Calculated properties

DFT (PBEsol) predicts that the rubidium magnesium chromium bromide RbMgCrBr6 in P312 has a magnetic moment per atom of 0.33 μB/atom. HSE06 hybrid DFT predicts that the strontium chromium sulfide Sr3Cr2S8 in R-3m has a magnetic moment per atom of 0.15 μB/atom. r2SCAN+rVV10 predicts that the Co-Ir-Ni-Ga compound Co2IrNi3Ga2 in P-4m2 (-0.75% biaxial strain parallel to (001)) has a magnetic moment per atom of 0.58 μB/atom. v2-sregTM gives the indium vanadium fluoride InVF6 in Fm-3m (in the unit cell of LuVF6) a magnetic moment per atom of 0.25 μB/atom. DFT (PBEsol) predicts that the V-Cr-Ru compound V2Cr3Ru in R-3m (in the unit cell of Ta2Cr3Ru) has a magnetic moment per atom of 0.18 μB/atom. DFT (PBEsol) predicts that the Fe-Pd compound FePd8 in I4/mmm (↑↓↑↓ spin stacking of (101) planes) has a magnetic moment per atom of 0.00 μB/atom. HSE06 hybrid DFT predicts that the Fe-In-Sn-Pb compound Fe6In2SnPb3 in Imm2 (at 6 GPa) (remark: not the ground state) has a magnetic moment per atom of 1.32 μB/atom. DFT-LDA gives Ti2VS2Se4 in P3m1 a magnetic moment per atom of 0.04 μB/atom.